Computed values

LaThCo2Ni8 (P6/mmm) by PBEsol → magnetic moment 0.35 μB per atom